* NbMo$_{2}$ (Fmmm, orthorhombic), (100)-oriented surface, 4.8-Å-thick slab: r²SCAN theoretical electronic band gap 0.00 eV
* chalcopyrite lithium indium telluride, (110)-oriented surface, 6.9-Å-thick slab: PBE γ$_{surf}$ 0.29 J m-2
* rock-salt zirconium mononitride (Fm-3m, cubic), (001)-oriented surface, 4.6-Å-thick slab: PBEsol mean nearest-neighbour distance 2.199 angstrom, vertical distance between the film's topmost and bottommost nuclei 2.285 angstrom, shortest interatomic distance 2.199 angstrom
* hexagonal ReB2 (P63/mmc), P substituting for B, 25% P: r²SCAN density of states N(E) averaged over approximately E$_{F}$ ± 0.4 eV 0.309 states/eV per atom
* gamma-brass Ir$_{2}$Zn$_{11}$, Ni on the Ir site, substituted fraction x = 1/4: LAK (remark: doubtful: it includes the strain energy of another functional's geometry) substitutional energy 0.47 eV
* ordered Mg$_{0.5}$Zn$_{0.5}$S$_{0.5}$Se$_{0.5}$ (P3m1, trigonal), (11-20)-oriented surface, 8.1-Å-thick slab: HSE06@PBE theoretical minimum direct band gap 3.529 eV
* ordered Zr$_{3}$Co$_{2}$Ge$_{0.5}$Si$_{2.5}$ (Cm, monoclinic), vanadium on the Zr site (site 5 of 6), 16.7% V doping: LDA density of states N(E) averaged over approximately E$_{F}$ ± 0.4 eV 0.723 states/eV per atom
* CsAg$_{3}$S$_{2}$ (C2/m, monoclinic), (100)-oriented surface, 21.9-Å-thick slab: PBEsol electron affinity 3.62 eV
* zircon-type terbium vanadate: PBE maximum site-projected spin moment 5.835 μB
* In3Al2AsSb4 (R3m), (11-20) surface, 6.7 Å film: r²SCAN IP 5.01 eV
* NbVAs$_{4}$ (Cm, monoclinic): PET-OMat-S (machine-learned potential) bulk elastic modulus 109 GPa
* PdNi2 (Immm), (100) surface, 4.0 Å film: BLYP theoretical electronic band gap 0.00 eV
* NbMoS$_{4}$ (P-6m2, hexagonal), neutral vacancy on the Mo sublattice, 24-atom host supercell: GFN1-xTB (tight binding) density of states N(E) averaged over approximately E$_{F}$ ± 0.4 eV 0.798 states/eV per atom
* In4Te2SeS (P3m1), neutral Te-on-In antisite (site 1 of 4), 32-atom cell: PBE+D3(BJ) (remark: doubtful: the moment doesn't fit the electron count, so bands are partly filled on this k-mesh) total magnetization of the cell 0.790 μB, maximum site-projected spin moment 0.169 μB
* Sb$_{2}$Se$_{2}$Te, freestanding sheet, at an in-plane biaxial strain of +1.5%: HSEsol (remark: doubtful) electron affinity 4.60 eV
* Ru$_{2}$PS$_{2}$Br (P2$_{1}$, monoclinic), Te on the Br site, substituted fraction x = 1/4: r²SCAN substitutional energy 0.45 eV
* HfWC (P3m1, trigonal), neutral vacancy on the W sublattice, 27-atom host supercell: PBEsol mean radial displacement of the defect's first coordination shell (positive outward) 0.057 angstrom, maximum host-atom displacement 0.071 angstrom
* Sc4InN5 (C2/m), neutral Li interstitial, 30-atom cell, from the pure elements: PBE energy of formation 2.40 eV
* TiNbRu$_{2}$ (P4/mmm, tetragonal), (110)-oriented surface, 6.5-Å-thick slab: r²SCAN (remark: doubtful: it includes the strain energy of another functional's geometry) γ$_{surf}$ 2.40 J m-2
* Ni$_{2}$PI (Pmn2$_{1}$, orthorhombic): MACE-MPA-0 (machine-learned potential) cell volume per atom 19.0 Å³ per atom
* hexagonal close-packed aluminum: PBEsol density of states N(E) averaged over approximately E$_{F}$ ± 0.4 eV 0.429 states/eV per atom
* B20 NiSi (P213): LDA density of states N(E) averaged over approximately E$_{F}$ ± 0.2 eV 0.327 states/eV per atom
* orthorhombic strontium hafnate (Pnma, orthorhombic), (001)-oriented surface, 11.5-Å-thick slab: PBEsol electron affinity 2.01 eV
* ordered Mg$_{0.5}$Zn$_{0.5}$Se (P3m1, trigonal), (11-20)-oriented surface, 8.2-Å-thick slab: PBE electron affinity 3.57 eV